CoInF5 (C2/c)
functional: r²SCAN+U
average electron effective mass: 0.53 mₑ

SrIr4Bi12 (Im-3)
functional: r²SCAN+rVV10
reflectivity at 450 nm: 59 %
reflectivity at 550 nm: 58 %
reflectivity at 633 nm: 59 %
reflectivity at 650 nm: 59 %

Y3Zn2Ga7 (Cmmm)
functional: r2SCAN
zinc electric field gradient (Vzz): -0.46 ×10²¹ V/m²
zinc electric field gradient (EFG) asymmetry parameter: 0.90
Zn quadrupolar coupling magnitude: 1.35 MHz
highest-frequency Zn NQR line: 0.362 MHz

C10H7Br2NO2 (P-1)
functional: r²SCAN+rVV10
hole effective mass mh* at 19° from [001]: 2.3 mₑ
hole effective mass mh* at 20° from [010]: 6.1 mₑ
mh* (5° from a*): 11 mₑ

Ca3Y4Se8 (C2/m)
functional: r²SCAN+rVV10
ωp: 3.40 eV
√⟨v_F²⟩: 7.03 ×10⁵ m/s
electrical resistivity times electron MFP: 30.0 ×10⁻¹⁶ Ω m²
minimum plasma frequency: 3.15 eV
maximum plasma frequency: 3.58 eV
resistivity–mean free path product along the best axis: 27.9 ×10⁻¹⁶ Ω m²

LaRuIrP2 (P4/nmm)
functional: r2SCAN
wavelength of the dip in R(λ): 600 nm
dip reflectivity R_dip: 39 %

TiIrBi (F-43m)
functional: r2SCAN
atomic volume: 21 A^3/atom

FePt2Cu (Pmmm)
functional: r2SCAN
computed band-gap energy (incl. SOC): 0.00 eV